Formula  Symmetry  System  Method  Remark  Result  lab value
C10H6Cl2N2S2  P-1  at 1 GPa  DD-r²SCANH  -  calculated minimum vertical band gap 4.295 eV  -
NiPbCl6  R-3  -  DFT (PBEsol)  -  calculated minimum vertical band gap 0.557 eV  -
In2CS  I-42d  +4.5% uniaxial strain along [110], other dimensions held  hybrid DFT (HSE06)  -  calculated minimum vertical band gap 1.229 eV; median of the optical transition energies 5.633 eV; E_strain 17.60 meV atom⁻¹; uniaxial tensile stress (negative in compression) 5.893 GPa  -
SrO2  C2/c  +0.75% shear strain between [010] and [001]  hybrid DFT (HSE06)  -  calculated minimum vertical band gap 5.408 eV; E_strain 0.105 meV atom⁻¹; shear stress τ 0.279 GPa  -
Na3LiO4  Amm2  -  DFT (r2SCAN)  doubtful: it relaxed to a cell whose proportions differ from the given one's by over 8%  calculated minimum vertical band gap 3.139 eV  -
TeSeO4  Ima2  -4.5% biaxial strain in the (100) plane, other dimensions held  hybrid DFT (HSE06)  -  calculated minimum vertical band gap 4.042 eV  -
Cs2MgIBr3  Immm  at 1.5 GPa  hybrid DFT (HSE06)  -  calculated minimum vertical band gap 4.883 eV; median of the optical transition energies 9.481 eV  -
AgCl3  R-3m  -  PBEsol0  -  calculated minimum vertical band gap 2.727 eV  -
CaIn2O4  I4/mmm  -  DFT (LDA)  -  calculated minimum vertical band gap 0.879 eV  CaIn2O4 (Pnma): band gap = 3.2 eV (powder, approximate, RuO2-loaded photocatalyst)
CaIrO3-type MgSiO3  -  at 4.5 GPa  DFT (PBEsol)  -  calculated minimum vertical band gap 5.115 eV  MgSiO3 (enstatite, Pbca) at ambient pressure: band gap = 8.8 eV (300 K, normal-incidence specular reflectance)
MgCd4Se5  I-4  -  DFT (r2SCAN)  -  calculated minimum vertical band gap 1.459 eV  -
HgMoO4  C2/c  on the lattice of MnMoO4  HISS  -  calculated minimum vertical band gap 3.570 eV  -
NaLiMgZrSe4  P2/m  -  SCAN  -  calculated minimum vertical band gap 0.889 eV  -
LaTaO4  I41/amd  -  DFT (PBEsol)  -  calculated minimum vertical band gap 4.456 eV  -
AgBSi4N4  P-43m  -  hybrid DFT (HSE06)  -  calculated minimum vertical band gap 2.112 eV; mh* (harmonic average over directions) 1.335 m_0  -
K2NaTiOF5  I4mm  -  SCAN+rVV10  -  calculated minimum vertical band gap 4.688 eV  -